Crystal & Space group & Theory & Lattice constant a [Å] & Lattice constant b [Å] & Lattice constant c [Å] \\
\hline
TiCoSn & Pnma & DFT-r2SCAN & 8.312 & 4.095 & 5.935 \\